First-principles data

crystal & symmetry & system & method & remark & result \\
\hline
Si3N4 (amorphous, rearranged, with NH2 and NH) & - & one impact of a neutral 50 eV Ar atom, off-normal angle 55°, line of incidence missing H at 2.4 Å below the top by 1.34 Å and N at 3.0 Å below the top by 1.36 Å, substrate at 0 K, z measured downward from the highest host atom, z < 0 above & r2SCAN molecular dynamics & one trajectory, not a mean; a learned potential made the glass & shortest projectile–atom distance in the 26.6 fs snapshot 1.85 Å; shortest projectile–atom distance in the 31.4 fs snapshot 2.12 Å; shortest projectile–atom distance in the 43.6 fs snapshot 1.62 Å; shortest projectile–atom distance in the 48.8 fs snapshot 1.77 Å; shortest projectile–atom distance in the 83.6 fs snapshot 2.78 Å; shortest projectile–atom distance in the 117.3 fs snapshot 2.34 Å \\
rutile (TiO2) & - & Rh_Ti, net magnetization 1 μB (q = 0), 0 μB (q = -1) & DFT-r2SCAN & depends on the cell's size; such barriers missed their lab check, and real ones can be far lower & electron capture barrier E_b (classical, CCD, initial charge state q = 0) 0.40 eV; Marcus barrier for conduction-band electron capture by the 0 charge state 0.39 eV \\
amorphous In-Ga-Zn-O (In:Ga:Zn = 3:1:2) & - & Zn atom (bonded to 4 O; 3.17 Å from the defect) at an O vacancy holding one H (charge -1; as H on metal; the missing O was bonded to 1 In and 2 Zn; nearest metals Zn at 1.8 Å, Zn at 2.0 Å, In at 2.1 Å, In at 3.3 Å and Ga at 3.4 Å) & LAK on r2SCAN geometries & such values missed their lab check; a learned potential made the glass; it may ionize in a larger cell; metals trap two of the electrons, and in HSE06 such forms are almost never as stable as charge +1 & ⁶⁷Zn quadrupolar coupling constant C_Q -30.6 MHz \\
wurtzite AlN & No. 186 & (S_N–Zr_Al) defect complex, charge -1, spin 1/2, about C1 symmetry, nucleus: Al with 4 N at 1.83 to 1.91 Å, 3.12 Å from the atom with the most spin & DD-PBE0 on HSE06 geometries & the ground state is unsure; the isotropic part lacks core polarization & a_iso(²⁷Al) 9.51 MHz; b(²⁷Al) = (A_∥ − A_iso)/2 1.02 MHz \\
the aqueous cleavage of the Si-O bond of Si(OSiH3)2(O⁻)-OSiH3 (a cluster model of SiO2 in an alkali) by H3PO4 & - & 3 further explicit waters, etchant at 1 mol/L, associative path & LC-ωPBE-D3(BJ)/SMD//B3LYP-D4 & this method missed its lab check & ΔG of the reactant complex vs. separated reactants (25 °C) -48.8 kJ/mol; ΔG of TS1 for Si-O bond formation at 25 °C with respect to the separate reactants -11.0 kJ/mol; ΔG(INT) vs. separated reactants (adduct, 25 °C) -26.0 kJ/mol; ΔG‡ of the second TS (Si–O scission with H transfer, 25 °C) measured from the separated reactants 6.9 kJ/mol; ΔG_PC relative to isolated reactants (T = 25 °C) -46.7 kJ/mol \\
HCl attack on an Al(OH)2(H2O)-NHAl(OH)2(H2O) cluster representing AlN with Al–N bond rupture in aqueous medium & - & adduct-free direct pathway, 1 M etchant as a preformed complex, 3 added explicit waters & B3LYP-D4/C-PCM & this method missed its lab check; the metal has fewer neighbors than in many solids, so may react far more easily than its film; the metal may hold too few waters; ωB97M-V's barriers on metals are below measured ones; forms with a further bridge, which can be much lower, were left out & Gibbs free energy increase at 25 °C between the two points that define the ωB97M-V barrier 58.0 kJ/mol \\
α-Al2O3 & R-3c & N on O's site next to Zr on Al's site, charge -1, spin 1/2, about C1 symmetry, nucleus: O with 3 Al at 1.79 to 1.99 Å and 1 Zr at 2.09 Å, 2.09 Å from the atom with the most spin & DD-PBE0 on HSE06 geometries & - & isotropic hyperfine interaction with the oxygen-17 nucleus 0.32 MHz; axial component of the ¹⁷O hyperfine tensor, (A∥ − A_iso)/2 -5.24 MHz; eQV_zz/h at the ¹⁷O nucleus -2.51 MHz; net spin within the atom's Voronoi cell 0.064 electrons \\
N2 adsorbed on Ir(111) precovered with 1.9 hfac per nm² & - & 1.61 nm² cell, hfac: hexafluoroacetylacetonate & RPBE//rev-vdW-DF2 & the same calculation in rev-vdW-DF2 missed its lab check on clean surfaces; the clean surface's cell may differ in width & shift in adsorption energy vs. the clean surface (positive if weaker) 0.37 eV \\
low quartz (SiO2) & - & (B_Si–K_i) defect complex, charge +1, spin 1/2, about C1 symmetry, nucleus: Si with 4 O at 1.60 to 1.62 Å, 3.78 Å from the atom with the most spin & DD-PBE0 on HSE06 geometries & - & net spin within the atom's Voronoi cell 0.000 electrons \\
wurtzite ZnO & - & (Ag_Zn–V_Zn) defect complex, net magnetization 2 μB (q = +1), 1 μB (q = 0) & DD-r2SCAN & the spin is unsure & ΔQ (+1/0) 3.24 amu^½ Å; largest single-atom relaxation between charge states +1 and 0 0.20 Å \\
dissociation of adsorbed RhCl(CO)2 into adsorbed RhCl(CO) and CO on the Al/Rh-terminated RhAl(110) surface bearing 5.9 Cl atoms per nm² & - & slab area 1.01 × 10⁻¹⁴ cm² per cell & rev-vdW-DF2 & this method missed its lab check on clean surfaces' barriers; an adsorbed state may be short-lived & E_a from the adsorbed reactant 0.69 eV \\
perovskite SrHfO3 with 2 Nd for Sr and 1 Sr vacancy in 8 formula units & - & lowest arrangement found, stress-free, space group Pm, pseudocubic axes a ≤ b ≤ c, single domain at 0 K and fixed strain & DFT-PBEsol & the same calculation in r2SCAN+rVV10 missed its lab check & mean zero-frequency dielectric permittivity ε(0) 25.7; static dielectric constant along a 28.1; b-axis static dielectric constant 25.1; static dielectric tensor component ε_cc 23.8 \\
HfF4(100) slab with one more HfF4 unit & - & reaction HfBr3* + F* + HBr(g) → HfBr4* + HF(g) at the added Hf atom (originally bonded to 6 F), periodic surface cell, 1.52 nm² in area & HSE06-D3(BJ)//r2SCAN+rVV10 & not checked against measurements; a state may be metastable & reaction energy of ligand uptake 0.32 eV \\
*HCOOH → *COOH + *H on CH2CHCHCH2*-precovered Ru(0001), 2.0 CH2CHCHCH2* nm⁻² & - & slab area 1.02 × 10⁻¹⁴ cm² per cell & r2SCAN+rVV10//rev-vdW-DF2 & not checked against measurements & reaction energy with each species adsorbed separately -0.98 eV \\
a-InGaO (In:Ga = 1:1) & - & O atom (bonded to 3 Ga at 1.88 to 1.97 Å), non-defective cell, melt-quench realization 8 & r2SCAN with semicore states & such values missed their lab check; a learned potential made the glass & ¹⁷O NMR quadrupolar coupling parameter C_Q 5.30 MHz \\
4H-SiC & P63mc & Li on C's site, 4H polytype, quasi-cubic (k) C site, charge +1, Li relaxed off the site, like an interstitial beside a vacancy & DFT-r2SCAN & - & Li self-force constant along the softest principal axis 8.0 eV/Å²; intermediate principal value of the onsite force-constant tensor Φ_ii of the lithium atom 13.9 eV/Å²; maximum principal value of the onsite force-constant tensor Φ_ii of the lithium atom 14.6 eV/Å² \\
pre-reaction complex for the gas-phase abstraction reaction Al(C2H5)3 + H → Al(CH3CH)(C2H5)2 + H2 & - & S = 1/2 & PBE0-D3(BJ)//ωB97X-D3(BJ) & not checked against measurements & enthalpy minus the summed enthalpies of the isolated reactants, all at 298 K -74.0 kJ/mol \\
hydroxylated monoclinic HfO2(001), with 7.6 bridging OH per nm² & - & band of the Mo-O stretch of O bonded to Mo (one mode per cell) at the reacting site after the step O-H* + MoO2Cl2 → O-MoO2Cl* + HCl, 1.1 nm² cell & DFT-PBEsol & the product may have lower forms & average bond length for the stretching mode 1.694 Å \\
Mg3CdTe4 & P-43m & Ag on Cd's site, an ordered alloy, with the pure elements as reservoirs & rev-vdW-DF2 with HSE06 band edges & not checked against measurements & defect formation energy with E_F halfway between the VBM and CBM 1.09 eV; favoured charge state with the Fermi energy at the middle of the band gap -1 e \\
beta-Ga2O3 & C2/m & Be on Ga's site, charge 0, spin 1/2, on the Ga site with 4 O at a mean 1.84 Å, about Cs symmetry, nucleus: Ga with 4 O at 1.83 to 1.88 Å, 4.38 Å from the atom with the most spin & DD-PBE0 on HSE06 geometries & the isotropic part lacks core polarization & A_iso(⁶⁹Ga) -2.50 MHz; ⁶⁹Ga anisotropic hyperfine parameter b (A∥ = a + 2b) 0.20 MHz \\
GeS2 with an amorphous structure & - & one Kr atom, at the limiting aperture of a single model cell, centered 1.85 Å from the closest atom of the undeformed glass, with a nearest contact of 3.29 Å from diffusant Kr to network S & rev-vdW-DF2 on r2SCAN+rVV10 geometries & not checked against measurements; a learned potential made the glass & permeation energy barrier ΔE_perm (top of the easiest pathway through the glass, with the free gas as zero) 0.66 eV; overall diffusion barrier along the optimal minimum-energy path (MEP) through the glass, referenced to the lowest-energy site 0.70 eV \\
gaseous SbCl3(SMe2) & - & name: trichloro(dimethyl sulfide)antimony & binary-encounter-Bethe (BEB) theory on G0W0 levels//ωB97X-D3(BJ) & not checked against measurements & electron energy E_max at peak ionization cross section 65 eV \\
TaC & Fm-3m & He migration by the interstitial mechanism, at the highest saddle for diffusion in three dimensions, He next to 2 C and 2 Ta & DFT-r2SCAN & - & net Bader charge of helium -0.12 e; volume of the He atom's Bader basin 3.2 Å^3 \\
Si-I & - & (Ga_Si–Pt_Si) defect complex, charge 0, spin 1/2, about Cs symmetry, nucleus: Si with 4 Si at 2.35 to 2.36 Å, 5.88 Å from the atom with the most spin, mean of 2 alike & r2SCAN on HSE06 geometries & - & net spin within the atom's Voronoi cell 0.029 electrons \\
Zn-decorated Σ5 (310)[001] symmetric tilt grain boundary in bcc Mo & - & on Mo sites, solute coverage 1.27 atoms/nm² & DFT-r2SCAN & - & minimum Zn-Mo distance 2.57 Å; Zn solute Bader net charge -0.26 e; change in grain boundary normal expansion with respect to the clean boundary -0.01 Å \\
amorphous In-Ga-Zn-O (In:Ga:Zn = 3:2:1) & - & O atom (neighbours In at 2.04 Å (which has 6 O), In at 2.07 Å (5 O), In at 2.12 Å (6 O); 2.58 Å from the defect) at an O vacancy (charge 0; the missing O was bonded to 3 In and 1 Ga; nearest metals Ga at 1.6 Å, In at 2.0 Å, In at 2.6 Å, In at 2.6 Å and In at 3.6 Å), smeared by 1 eV, energy axis anchored to the peak position measured for ZnO & r2SCAN with half a core hole & such values missed their lab check; a learned potential made the glass & E_onset (O K-edge, σ = 0.25 Mb) 530.96 eV; center of gravity of the O K-edge absorption from 528 to 548 eV 538.46 eV; energy position of peak 1 of 3 in the O K-edge X-ray absorption near-edge structure 532.9 eV; O K-edge NEXAFS peak energy (2nd peak out of 3) 536.2 eV; photon energy at the 3rd of 3 O K-edge absorption maxima 539.0 eV \\
pristine monoclinic ZrO2(001) & - & etch step Br2(g) → Br (on 1 O) + Br (on 2 Zr), with the surface's O-Zr and Zr-O formed, and O-Zr and Zr-O parted (Br2 breaking its Br-Br bond), periodic surface cell, 1.07 nm² in area & RPBE//r2SCAN+rVV10 & not checked against measurements; a higher saddle may lie on the way; the saddle covers only a later part of the step; the saddle may be that of another motion; the surface is metastable, as it has a lower form & energy barrier from the start of the reaction path 0.41 eV; energy of the transition state relative to the isolated reactants 0.10 eV \\
reaction Co(tmeda)Cl2* → Co(tmeda)Cl* + Cl* on Si-terminated CoSi2(111) precovered with 2.7 N(CH3)2 per nm² & - & 1.49 nm² cell, tmeda: tetramethylethylenediamine & harmonic transition-state theory on optB88-vdW//rev-vdW-DF2 & the same calculation in rev-vdW-DF2 missed its lab check on clean surfaces' barriers; a bond is so stretched that an adsorbate may be little more than its pieces; includes a transfer of charge that depends on the cell, and is probably overstated; only an estimate, as no saddle converged; may be too fast, as any rise to the separated fragments isn't counted & log10 of the rate constant of the forward reaction in s⁻¹ at 200 °C 11.1; log10 of the rate constant of the forward reaction in s⁻¹ at 300 °C 11.2; log10 of the rate constant of the forward reaction in s⁻¹ at 400 °C 11.3 \\
wurtzite GaN & No. 186 & Mo_i, charge +1, spin 1/2, about C3v symmetry, nucleus: Mo with 6 N at 2.25 to 2.36 Å and 6 Ga at 2.30 to 2.69 Å, part of the defect and with the most spin & r2SCAN on HSE06 geometries & - & net spin within the atom's Voronoi cell 0.774 electrons \\
HfZrO4 & Pc & C on O's site next to Sc on Hf's site, polar orthorhombic phase, Hf and Zr in alternate (001) planes, charge +2, spin 1/2, on the O site with 1 Hf and 2 Zr at a mean 2.11 Å, about C1 symmetry, nucleus: Zr with 7 O at 2.09 to 2.26 Å, 3.21 Å from the atom with the most spin & PBEsol on HSE06 geometries & the isotropic part is numerically unsure by about 3 MHz; the isotropic part lacks core polarization & isotropic ⁹¹Zr HFCC -17.5 MHz \\
isolated Ge adatom on Pd(100) & - & - & DFT-PBEsol & - & d_min(adatom–Pd) at the saddle point of the lowest-energy hopping path 2.30 Å; adatom height at the transition state of the easiest hop, relative to the clean surface's outermost atom 1.81 Å; Bader charge in the transition state (TS) of the easiest hop 0.55 e; abs(m_s) of the adatom from Hirshfeld partitioning, saddle point of the lowest-barrier hop 0.00 μB \\
single Au adatom on Au(111) under 3% biaxial tensile strain & - & - & DFT-PBEsol & not checked against measurements & E_a for hopping along the fast-diffusion direction 0.177 eV \\